Ga substituting for Mo in free-standing monolayer 2H-MoSe₂ / dielectric-dependent range-separated hybrid r2SCAN (remark: such values missed their lab check) / transition level ε(-/2-) measured from the VBM 2.16 eV / transition level ε(-/2-) measured down from the CBM 0.27 eV / absolute (-1/-2) transition level (vacuum level = 0) -3.82 eV